DFT results

When β-NaFeO2-type magnesium silicon nitride is calculated with first-order quasi-harmonic phonons in HSE06 (with r2SCAN's k-mesh correction), the mean atomic volume at 300 K from the HSE06 hybrid functional with lattice vibrations included is 10.67 Å³ per atom and the HSE06 share of the thermal expansion from γ > 0 modes offset by γ < 0 modes at 300 K is 2 %.